## RuRh [C2/m, no. 12]
LAK results
remark: doubtful: it includes the strain energy of another functional's geometry
energy of mixing from Ru and Rh in the P63/mmc structure: 18.78 meV/atom